DFT results

formula  space group  system  theory  result
Pt6CrMn  P4/mmm  -  DFT-r2SCAN  density of electronic states g(E) within roughly 0.4 eV on either side of the Fermi level 0.956 states/eV per atom; spin polarization near the Fermi level 39.91 %; highest spin moment of any atom 4.166 μB; orbital contribution to the magnetic moment of the most magnetic element 0.016 μB; ΔE_mix vs. Pm-3m MnPt3 and Pm-3m CrPt3 6.587 meV/atom
TaMo2Se2Te4  P3m1  neutral Mo-on-Ta antisite, 36-atom cell  rev-vdW-DF2  density of electronic states g(E) within roughly 0.4 eV on either side of the Fermi level 0.510 states/eV per atom
AuAs2OF11  P1  middle pair  DFT (LDA)  density of electronic states g(E) within roughly 0.4 eV on either side of the Fermi level 0.070 states/eV per atom
VTi2Ge6  C222  neutral point defect Vac_Ge (next to 5 Ge, 4 Ti and 1 V), 36-atom cell  DFT-HSE06  density of electronic states g(E) within roughly 0.4 eV on either side of the Fermi level 0.380 states/eV per atom